r²SCAN run on Al-doped Σ9 (114)[1-10] symmetric tilt grain boundary of fcc Cu, Cu-site substitution, d = 1.0 Å from the GB plane, GB area per solute 1.08 nm² (remark: this method missed its lab check) finished: energy of the segregated solute minus that of the solute on a substitutional site in bulk Cu = 0.00 eV